DFT results

Formula  Space group  Functional  Shear modulus [GPa]  Young's modulus E [GPa]
Pt3Ag2P  P4_332  DFT-PBEsol  51  140